First-principles data

| crystal | space group | theory | DOS within ~0.4 eV of EF [states/eV per atom] |
|---|---|---|---|
| CoRuMo2 | #123 | PBEsol | 0.922 |
| Ti3Ta2Si3 | Ama2 | LDA | 0.763 |